a free-standing (110) film of 8 cation layers cut from monoclinic (P21/c) ZrO2 (2×1 cell, bare) was studied in r²SCAN+rVV10 (remark: this method missed its lab check), where its change from the bulk in the spacing between cation layers 1 and 2 (counted from the surface, mean of both faces) equals -16.5 %, its change from the bulk in the spacing between cation layers 2 and 3 (counted from the surface, mean of both faces) equals 7.5 %, its change from the bulk in the spacing between cation layers 3 and 4 (counted from the surface, mean of both faces) equals -5.4 % and its change from the bulk in the spacing between cation layers 4 and 5 (counted from the surface, mean of both faces) equals 3.2 %.
Within r²SCAN+rVV10, a nonpolar o-phase (Pbcn) HfO2 (001) film with 6 layers of metal ions and vacuum on both sides (hkl relative to a 4.9 Å × 5.7 Å × 5.2 Å cell, unpassivated) (remark: this method missed its lab check) is found to have a change from the bulk in the spacing between cation layers 1 and 2 (counted from the surface, mean of both faces) of -1.6 %, a change from the bulk in the spacing between cation layers 2 and 3 (counted from the surface, mean of both faces) of 1.0 % and a change from the bulk in the spacing between cation layers 3 and 4 (counted from the surface, mean of both faces) of -0.8 %.
a free-standing (110) film of 3 cation layers cut from polar orthorhombic (Pca21) Hf0.5Zr0.5O2 (polar axis c, Hf and Zr in alternate planes, bare) was studied in r²SCAN+rVV10 (remark: this method missed its lab check; it may have no barrier to the lower form; only metastable), where its change from the bulk in the spacing between cation layers 1 and 2 (counted from the face with the higher vacuum level) equals -3.0 % and its change from the bulk in the spacing between cation layers 2 and 3 (counted from the face with the higher vacuum level) equals -11.0 %.